First-principles data

CTi<sub>2</sub> (P-3m1) (lattice fixed to that of CV<sub>2</sub>) was studied in SevenNet-0 (machine-learned potential), where its stiffness matrix element C44 equals 85.46 GPa, its isotropic Poisson ratio (VRH) equals 0.358, its longitudinal acoustic velocity (polycrystalline average) equals 9.676 km/s, its polycrystalline shear wave velocity equals 4.551 km/s and its Debye temperature from elastic constants equals 685.9 K. Within DFT (LDA), RbPrS<sub>2</sub> (R-3m) is found to have a mean density of states in a window of roughly ±0.2 eV centred on E<sub>F</sub> of 2.851 states/eV per atom, an avg. Fermi velocity v<sub>F</sub> of 0.324 10⁵ m/s, a spin polarization near E<sub>F</sub> of 100 % and a maximum site-projected spin moment of 2.002 Bohr magnetons. Within DFT-HSE06, InPO<sub>4</sub> (P6<sub>2</sub>22) is found to have a calculated E<sub>g</sub>^dir of 5.180 eV. Within DFT-PBEsol, NaAg<sub>2</sub>InCl<sub>6</sub> (R3) is found to have a conduction-band effective mass of 0.37 m_0. Within DFT-PBEsol, Fe<sub>2</sub>Ni<sub>9</sub>Sn (P4/mmm) is found to have an E<sub>f</sub> of -0.11 eV per atom. AgAlSiTe<sub>4</sub> (I-4) (+0.8% [001] uniaxial strain) was studied in DFT-r2SCAN, where its m<sub>h</sub>* (harmonic average over directions) equals 0.333 m_0, its E<sub>strain</sub> equals 0.165 meV atom⁻¹ and its σ<sub>uniaxial</sub> (tensile > 0) equals 0.221 GPa. Within DFT-PBEsol, CaMgGe (P-62m) (+2.4% uniaxial strain along [0001]) is found to have an average volume per atom of 22.9 Å³/atom. Within GLLB-SC, CaZrSiGeO<sub>7</sub> (P1) (-2.4% (001) biaxial strain, out-of-plane dimension fixed) is found to have a calculated E<sub>g</sub>^dir of 8.355 eV. Co<sub>2</sub>IrNi (P4/mmm) was studied in RPA@PBEsol (remark: doubtful: it includes the strain energy of another functional's geometry), where its E<sub>f</sub> equals 0.03 eV per atom. MgSc<sub>2</sub>HfO<sub>6</sub> (P-6m2) was studied in DFT-PBEsol, where its average volume per atom equals 12.0 Å³/atom. CsLaS<sub>2</sub> (R-3m) was studied in DFT-PBEsol (remark: without LO-TO splitting), where its highest-frequency Γ mode without LO–TO splitting equals 240 cm⁻¹. K<sub>2</sub>CdSnI<sub>6</sub> (R3) (+2% biaxial strain parallel to (0001)) was studied in r2SCANh, where its calculated energy band gap equals 2.01 eV. Within SOGGA, Zr<sub>2</sub>PdCu<sub>3</sub>Al<sub>2</sub> (P3m1) is found to have a calculated energy band gap of 0.00 eV. Within DFT (LDA), Fe2Co3PtNi2 (Cmmm) (remark: without LO-TO splitting) is found to have a highest-frequency Γ mode without LO–TO splitting of 285 cm⁻¹. Ag<sub>2</sub>Zn<sub>3</sub>In<sub>3</sub> (R32) was studied in DFT-r2SCAN, where its density equals 8.237 g/cm³, its average distance from each atom to its closest neighbor equals 2.717 Å, its unit cell dimension a equals 7.550 Å, its cell parameter along the c axis equals 9.267 Å and its mean bond length between the In site and its 14 nearest neighbours equals 3.127 Å. ordered Cd<sub>0.25</sub>Mg<sub>0.75</sub>O (R-3m) was studied in DFT-HSE06, where its conduction-band effective mass equals 0.40 m_0.